Crystal & Symmetry & Case & Functional & Remark & Result \\
\hline
In$_{2}$GaAlO$_{6}$ & Cm & - & DFT (PBEsol) & - & mean electron mass 0.21 electron masses \\
Mg4ReN4 & P-43m & - & DFT (PBEsol) & - & density of states within about 0.2 eV of the Fermi level 0.540 states/eV per atom; spin polarisation near the Fermi level 40.03 %; largest spin moment on one atom 1.140 μB \\
PdGe & P63/mmc & started as wurtzite & DFT (PBE) & doubtful & density of states within about 0.2 eV of the Fermi level 0.594 states/eV per atom; mean Fermi velocity 6.395 10⁵ m/s \\
BaAl$_{2}$HfO$_{6}$ & P4/mmm & - & DFT (PBEsol) & - & lowest optical phonon at the zone centre (negative if imaginary) -223.0 cm⁻¹ \\
AlB2N3 & C2/m & - & r2SCAN+rVV10 & - & lattice constant a 13.57 Å; lattice constant b 2.652 Å; lattice constant c 8.355 Å; density 2.433 g/cm³; mean distance to the nearest neighbour 1.493 Å; β of the conventional cell 124.7 ° \\
tetragonal Hf2SrBaO6 & P4/mmm, tetragonal & (001) plane strained biaxially by +1.5% & r2SCAN meta-GGA & - & mean in-plane stress, positive in tension 5.638 GPa \\
Mg$_{5}$Se$_{4}$Te & I-4m2 & - & PET-MAD-S 1.6 (machine-learned potential) & - & volume 28 Å³ per atom \\
HfZrS$_{2}$Se$_{2}$ & - & 2D form & PBE0@PBE & - & ionization potential 6.7 eV \\